DFT results

Compound & Symmetry & Theory & Largest site-resolved magnetic moment [μ_B] & Spontaneous magnetization [T] & Spin polarization ratio at the Fermi energy (absolute value) [%] & Lowest energy among non-FM spin configurations, referenced to FM [meV per magnetic atom] \\
\hline
BiRhRuO6 & P21/c & r2SCAN+rVV10 & 1.05 & 0.00 & 0.00 & -51 \\